DFT results

formula; symmetry; system; theory; remark; ΔEf [eV]
demicheleite-(Cl) (BiSCl); Pnma; neutral H(i), 24-atom cell, from the pure elements; r²SCAN+rVV10; doubtful: it includes the strain energy of another functional's geometry; 1.27